Calculated properties

crystal & symmetry & system & method & remark & energy of substitution [eV] \\
\hline
Pb$_2$OClI & #12 & S$_{\mathrm{O}}$ center, 1 out of 6 & DFT-HSE06 & doubtful: it includes the strain energy of another functional's geometry & 1.31 \\